Relaxed structures from a DFT study of the reaction O-AlMe2* + iPrOH → O-AlMe(OiPr)* + CH4 (co-reactant's ligand exchange; following O-H* + AlMe3 → O-AlMe2* + CH4; the grafted Al is bonded to one O and one OH of the surface) on α-cristobalite SiO2(101) with 4.9 single silanols per nm²

They can include metastable forms, forms that only their symmetry keeps from distorting, and reference structures, such as a clean host or a free molecule. Many lattices were held, and may come from another functional. Learned potentials proposed many of the starting structures, and made any amorphous part.

A slab (1 Al, 4 C, 25 H, 65 O and 32 Si atoms), relaxed in r2SCAN+rVV10 with the first 40 atoms held:
127
Lattice="12.8567 0 0 -2.0524 12.6918 0 0 0 25" pbc="T T F"
H 7.08 2.814 6
H 3.353 5.987 6
H -0.375 9.16 6
H 8.755 12.333 6
H 1.73 0.184 6.474
H 10.859 3.357 6.474
H 7.132 6.53 6.474
H 3.405 9.703 6.474
O 5.86 1.102 7.332
O 2.133 4.275 7.332
O 11.262 7.448 7.332
O 7.535 10.621 7.332
Si 6.589 2.542 7.355
Si 2.862 5.715 7.355
Si -0.866 8.888 7.355
Si 8.264 12.061 7.355
Si 2.254 0.295 7.843
O 9.267 0.518 7.774
Si 11.383 3.467 7.843
O 5.539 3.691 7.774
Si 7.656 6.64 7.843
O 1.812 6.864 7.774
Si 3.929 9.813 7.843
O 10.941 10.037 7.774
O 0 2.816 7.898
O 9.129 5.989 7.898
O 5.402 9.162 7.898
O 1.675 12.335 7.898
Si 5.232 0.017 8.345
O 2.383 1.84 8.29
Si 1.505 3.19 8.345
O 11.512 5.013 8.29
Si 10.634 6.363 8.345
O 7.785 8.186 8.29
Si 6.907 9.536 8.345
O 4.058 11.358 8.29
O 7.806 2.577 8.414
O 4.078 5.75 8.414
O 0.351 8.923 8.414
O 9.481 12.096 8.414
Si 9.107 1.719 8.855
O 10.407 2.676 8.867
Si 5.378 4.894 8.856
O 6.682 5.849 8.865
Si 1.65 8.064 8.851
O 2.954 9.02 8.865
Si 10.783 11.237 8.856
O -0.776 12.197 8.864
O 5.222 0.676 9.817
O 1.518 3.841 9.818
O 10.646 7.002 9.826
O 6.934 10.19 9.819
O 1.455 7.464 10.337
O 8.926 1.145 10.362
O 5.191 4.347 10.366
O 10.606 10.65 10.352
O 0.041 2.204 11.244
O 5.454 8.52 11.203
Si 6.25 9.928 11.247
Si 4.521 0.465 11.254
Si 0.834 3.619 11.258
O 9.177 5.354 11.255
Si 9.966 6.772 11.265
O 1.685 11.746 11.251
O 3.552 1.701 11.601
O -0.184 4.837 11.567
O 8.948 7.987 11.586
O 5.212 11.13 11.577
Si 9.393 1.364 11.901
Si 5.637 4.567 11.91
Si 1.913 7.723 11.87
Si 11.073 10.88 11.891
O 3.385 7.113 12.142
O 10.862 0.78 12.191
O 7.106 3.956 12.179
O 2.046 9.294 12.181
O -0.322 10.276 12.182
O -1.681 12.455 12.227
O 5.735 0.484 12.343
O 9.461 2.926 12.286
O 5.764 6.135 12.295
Si 12.424 1.149 12.391
O 1.984 3.661 12.39
Si 8.658 4.322 12.401
O 11.117 6.802 12.402
Si 4.925 7.51 12.366
O 7.391 9.965 12.391
Si 1.234 10.681 12.412
Si -0.406 5.944 12.733
Si 8.726 9.109 12.738
Si 4.982 12.3 12.654
O 8.335 0.536 12.83
Si 3.299 2.797 12.784
O 0.857 6.951 12.826
O 9.99 10.111 12.825
O 4.58 3.796 12.854
O 5.155 8.272 13.799
O 1.599 11.294 13.829
O -0.153 1.812 13.85
O 8.911 5.002 13.861
O -0.751 5.206 14.145
O 4.555 11.513 14.086
H 0.77 1.779 14.155
O 2.937 2.103 14.186
H 9.827 4.97 14.176
H 6.049 8.189 14.165
O 8.369 8.387 14.155
H 4.909 10.609 14.183
H -0.32 4.362 14.327
H 8.762 7.524 14.328
H 6.387 2.477 14.482
H 3.602 1.483 14.624
Al 2.811 11.634 15.02
H 7.401 1.297 15.344
O 4.722 0.639 15.358
C 6.656 2.09 15.468
H 3.103 9.273 15.938
H 7.123 2.901 16.035
C 5.429 1.562 16.192
H 4.739 2.4 16.367
C 3.088 10.276 16.381
H 4.021 10.394 16.942
H 2.278 10.278 17.119
H 6.508 0.129 17.398
C 5.782 0.937 17.529
H 4.894 0.527 18.015
H 6.228 1.682 18.193

A slab (1 Al, 4 C, 25 H, 65 O and 32 Si atoms), relaxed in r2SCAN+rVV10 with the first 40 atoms held:
127
Lattice="12.8567 0 0 -2.0524 12.6918 0 0 0 25" pbc="T T F"
H 7.08 2.814 6
H 3.353 5.987 6
H -0.375 9.16 6
H 8.755 12.333 6
H 1.73 0.184 6.474
H 10.859 3.357 6.474
H 7.132 6.53 6.474
H 3.405 9.703 6.474
O 5.86 1.102 7.332
O 2.133 4.275 7.332
O 11.262 7.448 7.332
O 7.535 10.621 7.332
Si 6.589 2.542 7.355
Si 2.862 5.715 7.355
Si -0.866 8.888 7.355
Si 8.264 12.061 7.355
Si 2.254 0.294 7.843
O 9.266 0.518 7.774
Si 11.383 3.467 7.843
O 5.539 3.691 7.774
Si 7.656 6.64 7.843
O 1.812 6.864 7.774
Si 3.929 9.813 7.843
O 10.942 10.037 7.774
O 0 2.816 7.898
O 9.129 5.989 7.898
O 5.402 9.162 7.898
O 1.675 12.335 7.898
Si 5.232 0.017 8.345
O 2.383 1.84 8.29
Si 1.505 3.19 8.345
O 11.512 5.013 8.29
Si 10.634 6.363 8.345
O 7.785 8.186 8.29
Si 6.907 9.536 8.345
O 4.058 11.358 8.29
O 7.806 2.577 8.414
O 4.078 5.75 8.414
O 0.351 8.923 8.414
O 9.48 12.096 8.414
Si 1.645 8.063 8.847
Si 9.107 1.72 8.857
O 10.408 2.675 8.868
Si 5.378 4.895 8.856
O 6.682 5.849 8.866
O 2.955 9.014 8.868
Si 10.784 11.237 8.855
O -0.775 12.199 8.864
O 5.23 0.675 9.818
O 1.534 3.84 9.818
O 10.649 7.004 9.824
O 6.946 10.155 9.837
O 1.397 7.456 10.32
O 10.619 10.653 10.35
O 8.928 1.155 10.368
O 5.186 4.359 10.37
O 0.061 2.181 11.221
O 9.196 5.344 11.247
O 1.748 11.692 11.24
Si 4.549 0.43 11.26
Si 0.852 3.595 11.254
Si 9.984 6.764 11.269
O 5.473 8.513 11.27
Si 6.304 9.902 11.288
O 3.557 1.641 11.631
O -0.173 4.803 11.573
O 8.967 7.971 11.611
O 5.277 11.118 11.609
Si 1.904 7.671 11.839
Si 9.412 1.371 11.903
Si 5.639 4.55 11.914
Si -1.751 10.88 11.883
O 3.373 7.012 12.005
O 10.88 0.775 12.173
O 7.115 3.946 12.153
O 2.071 9.232 12.185
O -0.287 10.265 12.154
O -1.644 12.454 12.226
O 5.765 0.457 12.345
O 9.481 2.932 12.3
Si 12.443 1.138 12.376
O 1.998 3.619 12.39
Si 8.662 4.322 12.393
O 5.744 6.108 12.358
O 11.145 6.779 12.393
Si 4.878 7.47 12.354
O 7.44 9.92 12.433
Si 1.274 10.632 12.397
Si -0.395 5.907 12.739
Si 5.024 12.295 12.667
O 8.359 0.553 12.848
Si 3.312 2.758 12.795
O 0.879 6.903 12.832
Si 8.797 9.085 12.784
O 10.029 10.128 12.824
O 4.592 3.757 12.85
O -0.148 1.817 13.833
O 4.987 8.277 13.777
O 1.642 11.242 13.816
O 8.869 5.021 13.852
O -0.738 5.167 14.149
O 4.602 11.524 14.112
H 0.769 1.771 14.154
O 2.961 2.098 14.216
H 9.78 5.036 14.182
O 8.657 8.382 14.233
H 5.011 10.65 14.243
H -0.363 4.29 14.294
H 8.548 7.424 14.251
H 4.826 7.788 14.589
H 3.64 1.509 14.674
H 7.11 1.823 14.941
Al 2.841 11.605 15.004
H 5.829 3.037 15.09
O 4.756 0.606 15.369
C 6.435 2.316 15.647
H 3.153 9.281 16.016
C 5.537 1.308 16.345
H 7.044 2.862 16.372
C 3.138 10.301 16.418
H 3.964 2.693 16.833
H 6.168 0.579 16.88
H 4.071 10.447 16.972
H 2.328 10.321 17.155
C 4.604 1.966 17.344
H 3.964 1.22 17.821
H 5.17 2.488 18.121

A slab (1 Al, 4 C, 25 H, 65 O and 32 Si atoms), relaxed in r2SCAN+rVV10 with the first 40 atoms held:
127
Lattice="12.8567 0 0 -2.0524 12.6918 0 0 0 25" pbc="T T F"
H 7.08 2.814 6
H 3.353 5.987 6
H -0.375 9.16 6
H 8.755 12.333 6
H 1.73 0.184 6.474
H 10.859 3.357 6.474
H 7.132 6.53 6.474
H 3.405 9.703 6.474
O 5.86 1.102 7.332
O 2.133 4.275 7.332
O 11.262 7.448 7.332
O 7.535 10.621 7.332
Si 6.589 2.542 7.355
Si 2.862 5.715 7.355
Si -0.866 8.888 7.355
Si 8.264 12.061 7.355
Si 2.254 0.295 7.843
O 9.267 0.518 7.774
Si 11.383 3.467 7.843
O 5.539 3.691 7.774
Si 7.656 6.64 7.843
O 1.812 6.864 7.774
Si 3.929 9.813 7.843
O 10.941 10.037 7.774
O 0 2.816 7.898
O 9.129 5.989 7.898
O 5.402 9.162 7.898
O 1.675 12.335 7.898
Si 5.232 0.017 8.345
O 2.383 1.84 8.29
Si 1.505 3.19 8.345
O 11.512 5.013 8.29
Si 10.634 6.363 8.345
O 7.785 8.186 8.29
Si 6.907 9.536 8.345
O 4.058 11.358 8.29
O 7.806 2.577 8.414
O 4.078 5.75 8.414
O 0.351 8.923 8.414
O 9.481 12.096 8.414
Si 10.771 11.238 8.842
Si 9.104 1.72 8.851
O 10.41 2.672 8.866
Si 5.381 4.894 8.851
O 6.683 5.85 8.864
Si 1.651 8.066 8.856
O 2.955 9.02 8.866
O -0.773 12.183 8.872
O 5.234 0.626 9.847
O 1.555 3.8 9.838
O 10.687 7.006 9.822
O 6.956 10.178 9.821
O 8.895 1.151 10.346
O 10.475 10.649 10.316
O 5.211 4.328 10.353
O 1.461 7.508 10.363
O 0.157 2.079 11.247
O 9.294 5.261 11.194
O 5.524 8.485 11.215
Si 4.641 0.369 11.331
Si 0.928 3.505 11.293
Si 10.041 6.696 11.26
Si 6.309 9.902 11.267
O 1.801 11.643 11.315
O -0.117 4.693 11.634
O 8.987 7.863 11.624
O 5.291 11.094 11.627
O 3.629 1.564 11.731
Si 11.053 10.771 11.813
Si 9.434 1.316 11.864
Si 5.718 4.533 11.879
Si 1.951 7.68 11.9
O -0.332 10.118 11.851
O 10.907 0.671 12.001
O 7.194 3.916 12.098
O 3.438 7.087 12.099
Si 12.444 1.023 12.34
O 9.572 2.872 12.287
O 5.833 6.097 12.275
Si 1.142 10.584 12.345
O -1.648 12.314 12.284
O 5.835 0.367 12.42
O 2.077 3.529 12.427
Si 8.745 4.257 12.351
O 11.204 6.713 12.385
Si 4.981 7.465 12.358
O 2.027 9.229 12.358
O 7.484 9.891 12.381
O 8.419 0.538 12.843
Si 3.436 2.736 12.843
O 4.681 3.764 12.836
Si -0.339 5.842 12.752
O 0.932 6.838 12.838
Si 8.777 9.001 12.756
O 10.076 9.972 12.835
Si 5.109 12.211 12.793
O -0.215 1.674 13.816
O 8.965 4.987 13.798
O 5.155 8.18 13.816
O 1.044 11.246 13.803
H 9.869 4.94 14.143
O -0.69 5.139 14.184
H 6.056 8.191 14.171
O 8.449 8.291 14.185
H 4.816 10.543 14.23
O 4.974 11.495 14.238
H -0.301 4.268 14.329
H 8.685 7.356 14.258
H 0.377 1.158 14.404
O 3.344 2.183 14.354
H 2.63 1.59 14.639
Al 0.242 11.453 15.267
O 1.521 0.292 15.494
H 11.753 0.484 16.089
H 0.321 2.618 16.198
H -0.631 9.373 16.371
H 1.103 9.493 16.615
C 0.177 10.074 16.61
C 0.936 0.637 16.785
H 1.982 2.53 16.821
H 10.351 11.665 16.754
C 12.391 0.061 16.869
C 0.968 2.144 16.942
H 1.56 0.188 17.569
H -0.005 10.44 17.623
H 11.944 0.292 17.84
H 0.604 2.423 17.933
